Crystal & Symmetry & Method & Range-separation parameter μ [Å⁻¹] \\
\hline
ScAlO3 & P63/mmc & a fit to the RPA's screening (on r2SCAN's bands) & 1.46 \\
ZnGaAlTiN₄ & Pc & a fit to the RPA's screening (on r2SCAN's bands) & 1.40 \\
GaAl₃P₄ & P4̄3m & a fit to the RPA's screening (on r2SCAN's bands) & 1.21 \\
lutetium scandium oxide (LuScO₃) & P6₃cm & a fit to the RPA's screening (on r2SCAN's bands) & 1.44 \\